## Si0.5Ge0.5(100)-(2×1) slab whose dimer atoms each carry one H, surface Ge atom (bonded to H and 2 Ge, and to Ga of the adsorbate; 0.1 Å above the adsorbate-free surface's top heavy atom) beside reacted GaCl3 (inserted into a surface Ge-Si bond), coverage 0.82 × 10¹⁴ cm⁻²
PBEsol ΔSCF on r2SCAN+rVV10 geometries results
remark: its lab check passed, but had no case like this; one random arrangement of the alloy; a 3p hole stands in for the 3d one; other products may be lower
core-level Ge 3d5/2 binding energy (from the vacuum level of the adsorbate-free surface, calibrated to one measured line): 33.82 eV
core-level Ge 3d5/2 binding-energy shift (relative to the substrate's own line): 0.13 eV

## α-quartz SiO2 (space group P3221), Ga on Si's site next to Ga on Si's site, in its lowest form at each charge
DFT-r2SCAN results
remark: not checked against measurements
lowest principal value of the elastic dipole (positive if it expands the crystal) (charge 0): -9.4 eV
middle principal value of the elastic dipole (positive if it expands the crystal) (charge 0): 9.8 eV
highest principal value of the elastic dipole (positive if it expands the crystal) (charge 0): 13.0 eV

## one F atom interacting with a free-standing 1H-MoS2 monolayer containing one V_S on its top face
transition-state theory on RPBE-D3(0) on r2SCAN+rVV10 geometries results
remark: not checked against measurements; bonds of the sheet break open; the atom probably desorbs more easily than it passes; rough, by a factor of ten or more; no tunnelling
log10 of the rate of crossing the barrier through the sheet in s⁻¹ (from where it lands from above, 25 °C): -85.8
log10 of the rate of crossing the barrier through the sheet in s⁻¹ (from where it lands from above, 400 °C): -30.9

## Ir(111), with a quarter layer of O in fcc hollows (2×2), recoil ejection of IrO from the surface, IrO incl. shared ligands, outward surface-normal recoil of 9.908 eV (one trajectory), 9 Ir-Ir and 2 O-Ir surface bonds, Ir 1.22 Å below the top atom, 1.02 nm² cell, 0 K
r2SCAN molecular dynamics results
gain in potential energy (at 202.57 fs): 8.25 eV
gain in potential energy (at 258.25 fs): 8.42 eV